| compound | space group | method | theoretical smallest valence-to-conduction band separation at the same k-point [eV] | bandgap calculated with spin–orbit coupling (SOC) [eV] |
|---|---|---|---|---|
| O8Pb6Si | #216 | HSE06 hybrid DFT | 3.32 | 2.92 |